First-principles data

compound	symmetry	functional	result
C8H16N2O2	P21/c	r²SCAN+rVV10	elastic constant (C44) 9.3 GPa; elastic constant (C55) 4.8 GPa; elastic constant (C66) 3.6 GPa; elastic constant (C15) 0.4 GPa; elastic constant (C25) -1.6 GPa; elastic constant (C35) 1.2 GPa
Cs3PaSe8	I-42m	r²SCAN+rVV10	electron density of states mass 12 m_e; effective density of conduction states at 300 K 9.9e+20 per cm³; distance to the next conduction band 0.00 eV; hole mass 1.5 m_e; hole density of states mass 2.3 m_e; effective density of valence states at 300 K 8.5e+19 per cm³
La2Br5Cl	Pm	r²SCAN+rVV10	distance to the next valence band 0.01 eV
AuSnBi2	P4/nmm	r²SCAN+rVV10	interband ε2 (3 eV) 12; interband ε2 (5 eV) 4.5